Computed values

| formula | space group | case | theory | remark | E_surf [J m-2] |
|---|---|---|---|---|---|
| ZrRh3Ge2 | P63/mmc, no. 194 | (10-10) slab, thickness t = 3.7 Å | vdW-DF3-opt1 | - | 2.00 |
| CrB-type VB | Cmcm | (100) surface, 7.5 Å film | DFT-r2SCAN | - | 4.68 |
| Gd2Tl | P63/mmc, no. 194 | (11-20) slab, thickness t = 5.4 Å | HISS | doubtful: it includes the strain energy of another functional's geometry | 0.79 |
| ordered MgS0.5Se0.5 | I-42d, no. 122 | (110) slab, thickness t = 10.2 Å | DFT-PBEsol | - | 0.57 |
| RbBrF2 | R-3m | (11-20) surface, 6.8 Å film | DFT-HSE06 | - | 0.13 |
| InGa3Al2N6 | C2, no. 5 | (100) slab, thickness t = 14.4 Å | optPBE-vdW | doubtful: it includes the strain energy of another functional's geometry | 2.13 |
| Y2C electride | - | (11-20) slab, thickness t = 10.7 Å | DFT-PBEsol | - | 1.37 |
| SrScCuTe3 | Cmcm, no. 63 | (110) slab, thickness t = 8.0 Å | GAM | doubtful: it includes the strain energy of another functional's geometry | 0.28 |
| Ti4AuZn | P4/mmm, no. 123 | (110) slab, thickness t = 6.4 Å | BLYP | doubtful: it includes the strain energy of another functional's geometry | 1.71 |
| Ca4Sb2N | I4/mmm, no. 139 | (100) slab, thickness t = 4.7 Å | PET-OMAD-S (machine-learned potential) | - | 0.68 |
| Ca2LaZn2Ga2 | R-3m, no. 166 | (11-20) slab, thickness t = 8.8 Å | MACE-MPA-0 (machine-learned potential) | - | 0.83 |
| Li4ZnN2 | R-3m | (11-20) surface, 9.0 Å film | DFT-HSE06 | - | 0.83 |